formula  symmetry  system  functional  remark  mean electron mass [m_e]  measured
Sr2BN2Br  R-3m  -1% biaxial strain in the (0001) plane  revPBE+D3(BJ)  -  0.39  -
orthorhombic CrVO₄  -  -  PBE  -  1.97  -
MgSn2ZnO4  I4mm  -  PBE+D3  doubtful  0.53  -
Sb₂Ge₃O₉  -  two-dimensional crystal, in-plane uniaxial ε = +1.5%, ⊥ shortest lattice translation  LDA  -  5.40  -
ordered AlP₀.₆As₀.₄  I-4m2  -  optB88-vdW  doubtful  0.38  -
YSc₄In₂N₇  R3m  (11-20) in-plane biaxial strain of -3%, no out-of-plane cell relaxation  PBEsol  doubtful  0.46  -
Sn2Zn2S3Se  P3m1  -  PBEsol  -  0.47  -
Pb₂ZrTiO₆  P4mm  -  PBE  doubtful  0.91  -
Y₂Ga₃AlN₆  Cm  -  AM05  -  0.29  -
Mg2Ge3O8  P63mc  -  r2SCAN+rVV10  -  0.32  -
anatase TiO₂  I4₁/amd  biaxial ε_∥ = +1%, (110) plane  AM05  -  0.58  unstrained TiO2 (anatase, I41/amd): electron mass = 1 m_e (smallest effective mass, slightly oxygen-deficient)
Li₂Ag₂SeTe  P4mm  -  LDA  doubtful: the gap is so narrow that the bands may be inverted  0.06  -
Sb₂SSeTe  R3m  biaxial ε_∥ = +1.5%, (0001) plane  revPBE+D3(BJ)  -  0.23  -
ordered Sc₀.₅In₀.₅N  R-3m  uniaxial strain ε = -3% along [0001]  PBE  -  0.45  -
Cd3MgSn2O8  Pm  +2% biaxial strain in the (100) plane  PBEsol  -  0.17  -
MoSeTe  -  two-dimensional crystal, +3.6% equibiaxial in-plane strain  LDA  -  0.47  -